Calculated properties

Q: What does r²SCAN give for AgAs₂ [I4/mmm] (remark: doubtful: it includes the strain energy of another functional's geometry)?
A: The energy relative to the Pnnm structure is 147.6 meV/atom.

Task: estimate the rev-vdW-DF2 result for pyrite-type FeTe₂ [Pa-3].
Answer: energy relative to the Pnnm structure 36.43 meV/atom